First-principles data

According to r2SCAN meta-GGA, Re3P4 (C2/m) has a single-crystal elastic constant C11 of 379 GPa, a single-crystal elastic constant C12 of 112 GPa, a single-crystal elastic constant C13 of 100 GPa, a single-crystal elastic constant C22 of 307 GPa, a single-crystal elastic constant C23 of 113 GPa and a single-crystal elastic constant C33 of 426 GPa.
According to r2SCAN meta-GGA, Sr5(BO3)3F (Pnma) has an E above hull of 3 meV/atom, a cohesive energy of 6.19 eV per atom and a mass density of 4.21 g/cm³.
At the r2SCAN meta-GGA level, Y3AuC2 (P6_3/mmc) shows an Im ε_inter at ħω = 3 eV of 9.1 and an Im ε_inter at ħω = 5 eV of 4.8.
At the r2SCAN meta-GGA level, Ba2IrAgZn6 (Fm-3m) shows a mean atoms-in-molecules (AIM) charge on Ba of 1.25 e, a mean atoms-in-molecules (AIM) charge on Ir of -1.40 e, a mean atoms-in-molecules (AIM) charge on Ag of -0.88 e and a mean atoms-in-molecules (AIM) charge on Zn of -0.04 e.
According to r2SCAN meta-GGA, BaAg5Sn2 (Immm) has a density of states at the Fermi level with spin-orbit coupling of 0.35 per eV per atom.
According to r2SCAN meta-GGA, Ta2NbSb (Ama2) has a mean atomic volume of 18.3 Å3/atom.
According to r2SCAN meta-GGA, Y6MnSn2 (P-62m) has a density of electronic states at εF of 0.59 per eV per atom.
At the r2SCAN meta-GGA level, Hf5Fe4In (P4/mmm) shows an electric field gradient Vzz at In of -3.72 ×10²¹ V/m², an indium electric field gradient (EFG) asymmetry parameter of 0.14, a magnitude of the In quadrupole coupling constant of 69.4 MHz and a highest pure quadrupole resonance frequency of indium of 11.6 MHz.
At the r2SCAN meta-GGA level, BaFe4O7 (P63/m) shows a Néel point of 979 K, a mean-field critical temperature of 1360 K, a paramagnetic Curie temperature θp of -1280 K, a magnon band width of 178 meV and a maximum magnon propagation speed of 41 km s⁻¹. Measurements on BaFe4O7 (phase not stated) find a Néel temperature of 945 K (Mossbauer spectroscopy).
At the r2SCAN meta-GGA level, NbNiAuAl (P4mm) shows an Im ε_inter at ħω = 3 eV of 16 and an Im ε_inter at ħω = 5 eV of 11.
At the r²SCAN+rVV10 level, TeSe (P2_12_12_1) shows a Pugh's ratio B/G of 2.24, a longitudinal wave velocity of 1.82 km s⁻¹, a shear wave velocity of 0.96 km s⁻¹, a mean sound velocity vm of 1.08 km s⁻¹, a Debye temperature (ΘD) of 98 K and a κph,min of 0.20 W/(m·K).
According to r²SCAN+rVV10, SrPaUS6 (P-31c) has a uranium site moment of 1.17 Bohr magnetons and a sulfur site moment of -0.04 Bohr magnetons.
According to r2SCAN meta-GGA, MnFe14Ga (Cmmm) has a saturation magnetisation μ_0M_s of 2.41 T and a spin polarisation at the Fermi level of -54 %.
According to r2SCAN meta-GGA, BiTaO4 (Pnc2) has a Pugh's ratio B/G of 2.93, a longitudinal wave velocity of 4.17 km s⁻¹, a shear wave velocity of 2.02 km s⁻¹, a mean sound velocity vm of 2.27 km s⁻¹, a Debye temperature (ΘD) of 282 K and a κph,min of 0.80 W/(m·K).
At the r2SCAN meta-GGA level, the 193Ir Mössbauer effect in La3IrGe3 (C2/m) shows an iridium isomer shift referenced to metallic iridium of 0.44 mm/s.
At the r2SCAN meta-GGA level, V3WRu2 (P4/mmm) shows a mean atoms-in-molecules (AIM) charge on V of 1.00 e, a mean atoms-in-molecules (AIM) charge on W of -0.70 e and a mean atoms-in-molecules (AIM) charge on Ru of -1.14 e.
According to r²SCAN+rVV10, Rb2NaScBi2 (Ibam) has an E_f of -0.70 eV per atom.
According to r2SCAN meta-GGA, ZrNiGa2 (Cmcm) has a Drude plasma frequency of 3.58 eV, a √⟨v_F²⟩ of 3.89 ×10⁵ m/s, a ρ0 × λ of 18.2 ×10⁻¹⁶ Ω m², an ωp,min of 3.09 eV, a maximum plasma frequency of 3.99 eV and a resistivity–mean free path product along the best axis of 14.3 ×10⁻¹⁶ Ω m².
At the r²SCAN+rVV10 level, Ti2AsSe2 (R-3m) shows an electron occupation of the 3d subshell per titanium atom of 2.8, an occupied Ti 3d band center relative to the Fermi level of -2.97 eV, an electron occupation of the 4s subshell per arsenic atom of 1.6, an occupied As 4s band center relative to the Fermi level of -11.96 eV, an electron occupation of the 4p subshell per arsenic atom of 3.9 and an occupied As 4p band center relative to the Fermi level of -4.03 eV.
According to r2SCAN meta-GGA, ScSi3 (Cmcm) has an electric field gradient Vzz at Sc of -0.77 ×10²¹ V/m², a scandium electric field gradient (EFG) asymmetry parameter of 0.34, a magnitude of the Sc quadrupole coupling constant of 4.09 MHz and a highest pure quadrupole resonance frequency of scandium of 0.867 MHz.
According to r2SCAN meta-GGA, Na4Sc3CrSe8 (R-3m) has a shortest Cr–Se distance of 2.62 angstrom, a shortest Sc–Se distance of 2.71 angstrom and a shortest Na–Se distance of 2.95 angstrom.
At the r2SCAN meta-GGA level, LaRhGa (P4/nmm) shows a maximum ρλ over the transport axes of 17.3 ×10⁻¹⁶ Ω m².
At the r2SCAN meta-GGA level, LaMg3Co8 (R3m) shows an electron occupation of the 5d subshell per lanthanum atom of 3.1, an occupied La 5d band center relative to the Fermi level of -2.59 eV, an electron occupation of the 4f subshell per lanthanum atom of 0.3, an occupied La 4f band center relative to the Fermi level of -1.62 eV, an electron occupation of the 3d subshell per cobalt atom of 7.8 and an occupied Co 3d band center relative to the Fermi level of -2.47 eV.
At the r2SCAN meta-GGA level, Cr2Rh3 (I4/mmm) shows a mean atoms-in-molecules (AIM) charge on Cr of 0.83 e and a mean atoms-in-molecules (AIM) charge on Rh of -0.55 e.